Simulation summary

Task: estimate the PBEsol result for substitutional Mg (Si site) at the (011) twin boundary of NiSi in the MnP structure (1.51 solutes per nm² of boundary) (remark: not checked against measurements; the solute's site lies off the boundary plane).
Answer: segregation energy at the most favourable site relative to the corresponding bulk NiSi site, negative if bound 0.10 eV